Simulation summary

| crystal | symmetry | system | method | remark | result |
|---|---|---|---|---|---|
| BaMg2AgIn | I4mm | neutral magnesium vacancy, relative to the pure elements, supercell of 45 atoms | SevenNet-l3i5 (machine-learned potential) | - | formation energy 0.77 eV |
| 4Ha-TaSe2 | - | titanium-on-tantalum substitution (site 2 of 3), sublattice concentration 1/16 | HISS | doubtful: the cells may differ in a second way, such as a distortion that only some of them made, so their differences needn't come from the stated change | density of states within about 0.4 eV of the Fermi level 0.371 states/eV per atom |
| KNaMg2P2 | P4mm | neutral phosphorus vacancy (site 2 of 2), relative to the pure elements, supercell of 24 atoms | LDA | doubtful | formation energy 3.58 eV |
| Ba2SrPd9 | C2/m | neutral palladium interstitial, calculated in a cell of 36 atoms | vdW-DF3-opt1 | doubtful: the average over energy may be far from the value at the Fermi level itself, and can even change the other way | density of states within about 0.4 eV of the Fermi level 0.704 states/eV per atom |
| AgAlSe2 | R-3m | (10-10) facet, thickness t = 6.4 Å | TPSS | doubtful: it includes the strain energy of another functional's geometry | surface energy 0.17 J/m² |
| CsI4 | P21/c | (0 0 1) facet, thickness t = 5.1 Å | PBEsol | - | surface energy 0.07 J/m² |
| Hf3Ge2 | P4/mbm | Sb substituting for Ge, 1 in 12 | r²SCAN | - | density of states within about 0.4 eV of the Fermi level 0.584 states/eV per atom |
| Co4LiZnGe2 | P4/mmm | - | PBEsol | - | volume 11.2 Å³ per atom |
| ScCr2AlO6 | R3 | neutral scandium interstitial, calculated in a cell of 40 atoms | HSE06 | - | calculated widest gap near the Fermi level 1.598 eV; calculated gap between filled and empty levels 0.309 eV; net spin moment of the cell 21 μB; largest spin moment on one atom 2.748 μB |
| Li5HF4 | R-3m | palladium-on-lithium substitution (site 2 of 3), sublattice concentration 1/20 | N12 | doubtful: it includes the strain energy of another functional's geometry | substitution energy 2.66 eV |
| CaHgSn | - | (10-10)-oriented slab, t ≈ 8 Å, outermost Hg atoms replaced with Cd | r²SCAN | - | work function 4.11 eV |
| YScCu | - | (110) film, about 12 Å thick (on the ordered crystal's own axes), with Ag for the outermost Cu | r²SCAN | - | work function 3.25 eV |